{"compound": "hydrogenated amorphous silicon-carbon alloy (a-SiC:H) with 42 at.% H (model composition Si40C44H60)", "system": "reaction Si-H + H2 → Si-H + H2 of one molecule with one Si-H bond, at one 1.47 Å bond picked for a low transition state, with the attacked Si bonded to 1 H and 3 C, and the leaving H to 1 Si, in the product", "method": "r²SCAN+rVV10", "remark": "the glass is a bond-switching model", "Bader charge on Si at the site of attack [e]": 2.72, "Bader charge of the molecule-derived attacking H [e]": -0.67}
{"compound": "porous methylated silica glass (SiCOH) containing two CH3 groups per three Si (modeled by Si27C18O45H54)", "system": "reaction Si-O + H2O → Si-OH + H-O of one molecule with one Si-O bond, at one 1.63 Å bond picked as typical, with the attacked Si bonded to 3 O and 1 C, and the leaving O to 2 Si at an angle of 134° to the bond, with the molecule beside it, before it reacts", "method": "r²SCAN+rVV10", "remark": "the glass is a bond-switching model", "Bader charge on Si at the site of attack [e]": 3.15, "Bader charge on the leaving O atom [e]": -1.64, "AIM charge on the oxygen atom from the reactant molecule [e]": -1.26, "AIM charge on the hydrogen atom being transferred [e]": 0.62}